First-principles data

FeAs2O [Pmc21], -2.4% uniaxial strain along [100] | SOGGA (remark: doubtful: the gap is so narrow that the bands may be crossed or inverted) | calculated electronic band gap: 0.07 eV
Tl₂CsRbBrCl₃ [Pm] | RS-DDH | calculated electronic band gap: 5.40 eV